PBEsol run on PdCoSi2 (P21) finished: elastic Debye temperature = 431.1 K
PBEsol run on Mo2IrRh (I4/mmm) finished: elastic Debye temperature = 487.1 K
PET-OMat-S (machine-learned potential) run on ordered CGe0.5Si3.5 (Imm2) finished: elastic Debye temperature = 627.8 K
PBEsol run on Al3NP2 (P-4m2) finished: elastic Debye temperature = 594.7 K
HSE06 run on ZrTa2Ru (P4mm) finished: elastic Debye temperature = 338.2 K
PBEsol run on Zn7S4Se3 (R3m) finished: elastic Debye temperature = 313.2 K
PBEsol run on ordered Cs0.5Rb0.5HI2 (I422) finished: elastic Debye temperature = 105.4 K
PBEsol run on MgSc2O4 (R3m) finished: elastic Debye temperature = 636.6 K
PBEsol run on scandium silver sulfide (ScAgS2) (P-421m) finished: elastic Debye temperature = 349.2 K
PBEsol run on titanium ruthenium silicide (Ti2RuSi2) (Immm) finished: elastic Debye temperature = 554.6 K
r2SCAN run on Ru-Ti compound RuTi2 (I4/mmm) finished: elastic Debye temperature = 469.4 K
LDA run on lithium zinc tin sulfide (Li2ZnSnS4) (I-42m) finished: elastic Debye temperature = 295.7 K
PBEsol run on Na4LiI5 (R-3m) finished: elastic Debye temperature = 165.8 K
EAM (force field) run on Ta-Co-Ni compound Ta2Co3Ni (R-3m) finished: elastic Debye temperature = 334.9 K
HSE06 run on ScAgGa (P-6m2) finished: elastic Debye temperature = 347.7 K
LDA run on InAl2PAs2 (I-4m2) finished: elastic Debye temperature = 349.0 K, hole mass (harmonic mean over directions) = 0.203 m_e